Calculated properties

- gas-phase ligand-exchange reaction SiH2I2 + AlH3 → SiH3I + AlH2I: PBE0-D3(BJ)//ωB97X-D3(BJ) (remark: not checked against measurements) activation enthalpy at 298 K relative to the separated reactants on the singlet surface -15.9 kJ/mol
- the gas-phase silylation AlH(CH3)2 + SiH2Cl2 → AlH(SiHCl2)(CH3) + CH4: PBE0-D3(BJ)//ωB97X-D3(BJ) (remark: not checked against measurements) activation enthalpy at 298 K relative to the separated reactants on the singlet surface 98.4 kJ/mol
- the gas-phase reaction SnCl3(OEt) → SnCl3(OH) + C2H4: PBE0-D3(BJ) (remark: not checked against measurements) ΔH‡_298K for a single step 237.7 kJ/mol, ΔS^‡ for one step at 298 K, 1 bar 21 J/(mol K)
- the gas-phase reaction HfCpCl3 + SiH(OSiH3)3 → Hf(Si(OSiH3)3)CpCl2 + HCl, second reactant: a molecular model of a hydride; surface modeled: silica: PBE0-D3(BJ)//ωB97X-D3(BJ) (remark: not checked against measurements; another of the model's groups binds in the highest saddle, which may lie too low) activation enthalpy at 298 K relative to the separated reactants on the singlet surface 183.9 kJ/mol